Si(100)-(2×1):F with one F on each dimer atom, etch step (*Si)2(*SiF)SiF + F(g) → (*Si)2SiF2 + *SiF• (F• breaking the Si-Si dimer bond; biaxially strained by +2%), 1.23 nm² supercell | r2SCAN+rVV10 | zero-point vibrational energy correction to the reaction energy, separated reactants to product: 0.06 eV
Ge(100)-(2×1):F with one F on each dimer atom, etch step (*Ge)2(*GeF)GeF + Cl(g) → (*Ge)2GeClF + *GeF• (Cl• breaking the Ge-Ge dimer bond), 1.28 nm² supercell | r2SCAN+rVV10 (remark: without the halogen atom's spin-orbit coupling) | zero-point vibrational energy correction to the reaction energy, separated reactants to product: 0.02 eV
α-Al2O3(0001), hydroxylated, 15.3 bridging OH groups/nm², reaction O-H* + (O)2TiCl2* → (O)3TiCl* + HCl (later ligand exchange; following O-H* + TiCl4 → O-TiCl3* + HCl and then O-H* + O-TiCl3* → (O)2TiCl2* + HCl; the grafted Ti is bonded to two O and one OH of the surface), 1.37 nm² supercell | r2SCAN+rVV10 | difference in zero-point energy between the separated products and the reactant state (products minus reactant): -0.16 eV
InGaZnO4 in the amorphous state, reaction Ga-O + NH3 → Ga-NH2 + H-O of one molecule with one Ga-O bond, at a 1.84 Å scissile bond chosen as representative, where the attacked gallium has 4 O ligands and the leaving oxygen binds 2 Ga and 1 Zn at 118° and 122° to the bond | r2SCAN+rVV10 (remark: a learned potential made the glass; other bonds change too; the attacked bond doesn't fully break) | ΔE_ZPE for the reaction (starting from the free gas and the empty glass): 0.11 eV
GeS2 in the amorphous state, reaction S-S + HCl → S-Cl + H-S of one molecule with one S-S bond, chosen typical bond 2.06 Å, attacked S 1×S + 1×Ge, leaving S 1×S + 1×Ge at 100° to the bond | r2SCAN+rVV10 (remark: a learned potential made the glass; the molecule splits at another bond first) | ΔE_ZPE for the reaction (starting from the free gas and the empty glass): 0.07 eV
NH2/OH/NH-terminated a-Si2N2O (1.7, 3.4 and 3.4 groups/nm², respectively), etch step (*NH)2(*O)SiF + H2O(g) → (*NH)2SiF(OH) + *OH (H2O breaking the Si-O back bond), at the Si initially coordinated to one F (1.59 Å), one O (1.64 Å) and two N (1.69, 1.71 Å), cleavage of its 1.64 Å bond, 1.18 nm² surface cell | r2SCAN+rVV10 (remark: its edge-sharing tetrahedra may be unusually reactive; one patch of a glass that a learned potential made; one site of one small amorphous model; the surface is metastable, as it has a lower form) | change in zero-point energy from the separated reactants to the product: 0.08 eV
α-AlF3(01-12), 5c site, ligand transfer F* + NbCl5 → Cl* + NbFCl4, which hands Cl to a top Al atom (originally bonded to 5 F), 1.92 nm² supercell | r2SCAN+rVV10 (remark: the ligand ends on another atom) | ΔZPE of reaction (separated reactants → separated products): -0.01 eV
bare GaP(110), etch step *GaCl2 + Cl2(g) → *GaCl2-Cl + Cl (on 1 P), where Cl is shared with Ga (Cl2 splitting its Cl-Cl bond; once the site has reacted with 2 Cl2), 1.25 nm² cell | r2SCAN+rVV10 | change in zero-point energy from the separated reactants to the product: 0.02 eV
clean zincblende ZnS(110), etch step (*F)(*S)(*SH)ZnF → the surface without it + ZnF2(g) (ZnF2 leaving; once the site has reacted with 2 HF), 1.22 nm² supercell | r2SCAN+rVV10 | ZPE correction to the reaction energy toward the non-interacting products: -0.01 eV
BSG dielectric containing four boron atoms per 15 silicon atoms (represented by Si30B8O72), reaction Si-O + NH3 → Si-NH2 + H-O of one molecule with one Si-O bond, for a single site chosen for its low-energy transition state, bond length 1.62 Å, the Si under attack bound to 4 O and the departing O to 1 B and 1 Si at 126° to that bond | r2SCAN+rVV10 (remark: the glass is a bond-switching model; other bonds change too) | ΔE_ZPE for the reaction (starting from the free gas and the empty glass): 0.12 eV
α-cristobalite SiO2(101) with 4.9 single silanols per nm², etch step (*O)2SiF2 + HCl(g) + NH3(g) → (*O)SiClF2 + *OH + NH3(g) (HCl breaking the Si-O back bond, with NH3 as the proton's relay; once the site has reacted with 1 HF), 1.63 nm² cell | r2SCAN+rVV10 | ΔZPE of reaction (isolated reactants to isolated products): 0.13 eV
fluorinated wurtzite ZnO(10-10), with 11.9 F per nm², ligand transfer F* + SiHCl3 → Cl* + SiHFCl2, which hands Cl to a top Zn atom (originally bonded to 4 F and 1 O), 1.34 nm² cell | r2SCAN+rVV10 (remark: the ligand ends on another atom; the surface is metastable, as it has a lower form) | ΔZPE of reaction (separated reactants → separated products): 0.02 eV
Ni(111) with 1.2 I per nm² on its terrace, etch step *Ni + *I → NiI(g) (the Ni is an adatom, and takes I from the terrace), 0.83 nm² cell | r2SCAN+rVV10 (remark: the open-shell product is less sure) | ZPE correction to the reaction energy toward the non-interacting products: -0.03 eV